Task: estimate the DFT-r2SCAN result for Mg substituting for Al at the Σ3 (111)[1-10] symmetric tilt grain boundary in CsCl-type RuAl (substituting on the most open Al site, one solute atom per 0.62 nm²) (remark: not checked against measurements).
Answer: segregation energy relative to a substitutional site in bulk RuAl (negative = favorable segregation) -1.07 eV